{"compound": "CuZn2GaTe4", "space_group": "I-4, No. 82", "method": "hybrid DFT (HSE06)", "calculated band gap Eg [eV]": 1.48}
{"compound": "CaIn2P2", "space_group": "P63/mmc, No. 194", "method": "hybrid DFT (HSE06)", "calculated smallest valence-to-conduction band separation at the same k-point [eV]": 1.26, "bandgap calculated with spin–orbit coupling (SOC) [eV]": 1.12}